Computed values

At the ωB97X-D3(BJ) level, gaseous As2⁻ (doublet, anion of: diarsenic) shows a partial charge per As atom (Hirshfeld) of -0.50 e and a Hirshfeld spin on each As of 0.50.

According to ωB97X-D3(BJ), gaseous As4⁺ (doublet, cation of: tetraarsenic) has a partial charge per As atom (Hirshfeld) of 0.25 e and a Hirshfeld spin on each As of 0.25.